Computed values

Ba4Ta2WO12 in R3m by hybrid DFT (HSE06) -> calculated least direct gap 4.35 eV, calculated band gap with spin-orbit coupling 4.26 eV, calculated least direct gap with spin-orbit coupling 4.26 eV
lacunar spinel GaNb4Se8 by hybrid DFT (HSE06) -> calculated least direct gap 1.22 eV
SrAl2O(BO3)2 in R32 by hybrid DFT (HSE06) -> calculated least direct gap 6.42 eV, calculated band gap with spin-orbit coupling 6.39 eV
KPdF4 in Cmcm by hybrid DFT (HSE06) -> calculated least direct gap 2.46 eV
Gd2IrO6 in P212121 by hybrid DFT (HSE06) -> calculated least direct gap 2.23 eV
CaMn2AsN in Cmcm by hybrid DFT (HSE06) -> calculated least direct gap 1.58 eV
C18H16Cl2N4Pd in P-1 by hybrid DFT (HSE06) -> calculated least direct gap 4.16 eV, calculated band gap with spin-orbit coupling 4.05 eV
ordered AgSn0.5Ge0.5Br3 in R3 by r2SCAN+rVV10 -> calculated least direct gap 2.60 eV, calculated band gap with spin-orbit coupling 2.41 eV
C18H10Br2N2O4 in P21/c by hybrid DFT (HSE06) -> calculated least direct gap 1.93 eV, calculated band gap with spin-orbit coupling 1.92 eV
RbMgPO4 (magnesium rubidium phosphate) in Pna21 by DFT (r2SCAN) -> calculated least direct gap 5.22 eV
Cu2Pt(NH3)2(CN)6 in P-3m1 by hybrid DFT (HSE06) -> calculated least direct gap 3.84 eV, calculated band gap with spin-orbit coupling 3.82 eV, calculated least direct gap with spin-orbit coupling 3.82 eV
CdMnCl4 in R-3m by hybrid DFT (HSE06) -> calculated least direct gap 4.48 eV